compound	system	theory	remark	result
the reaction Al(N(CH3)2)* → Al* + N(CH3)2* on W(110)	-	optB88-vdW//rev-vdW-DF2	the same calculation in rev-vdW-DF2 missed its lab check	barrier height from the adsorbed reactant to the transition state 0.54 eV
single gas-phase pair of neutral Br and Ba atoms	different orbitals for different spins, lowest state found	scalar-relativistic r2SCAN	-	⟨S²⟩ value at R = 2.2 Å 0.75; ⟨S²⟩ value at R = 2.4 Å 0.75
NaCl-type Al0.75Sc0.25N with Ge on 18.8% of cation sites, compensated by 6.25% cation-site vacancies	cell and ions relaxed to zero stress, single Al24Sc12Ge9N48 SQS cell	DFT (LDA)	the same calculation in r2SCAN+rVV10 missed its lab check	total energy relative to the wurtzite structure 106.6 meV per formula unit
bare Cu(111)	reaction [C6H6N]* + HfCpCl3 → Cl* + [C6H6N]Hf(C5H5)Cl2 (HfCpCl3 = trichloro(cyclopentadienyl)hafnium) at a full inhibitor layer of aniline (bound by aniline → C6H6N* + ½ H2; 5.4 per nm²), less one molecule per cell,, 1.48 nm² cell, gas at 10 Pa	transition-state theory on rev-vdW-DF2//r2SCAN+rVV10	not checked against measurements; a lower path may exist; with estimated vibrations	log10 of the net turnover frequency in s⁻¹ at 150 °C, neglecting competing reactions -29.6; log10 of the net turnover frequency in s⁻¹ at 250 °C, neglecting competing reactions -24.2; log10 of the net turnover frequency in s⁻¹ at 350 °C, neglecting competing reactions -20.5
reaction Ta((CH3)3CN)(N(CH3)2)3* → Ta((CH3)3CN)(N(CH3)2)2* + N(CH3)2* on Al-terminated Al3Ta(110)	-	r2SCAN+rVV10//rev-vdW-DF2	the same calculation in rev-vdW-DF2 missed its lab check	barrier height from the adsorbed reactant to the transition state 0.68 eV; transition-state energy relative to the gas-phase reactant -2.12 eV
gaseous ZrO	name: zirconium monoxide	r2SCAN-D4//ωB97X-D3(BJ)	not checked against measurements; a ground state's spin is unsure	electron affinity (vertical) 1.02 eV; adiabatic electron affinity Eea 1.08 eV
reaction COBr(g) + e⁻ → CO⁺(g) + Br(g) + 2e⁻	-	PBE0-D3(BJ)//ωB97X-D3(BJ)	not checked against measurements	thermochemical reaction threshold ΔE(0 K) 14.19 eV
Si(100)-p(2×2) (clean, buckled dimers)	band of the skeletal bend at CH2 bonded to C and N (one mode per cell) at the reacting site after the step Hf(NEtMe)4 → Hf(NEtMe)3* + NEtMe*, A_cell = 1.2 nm²	DFT-PBEsol	not checked against measurements; the product may have lower forms; rough, from few k-points	IR band intensity per simulation cell (sum over both field directions parallel to the surface) 27 km/mol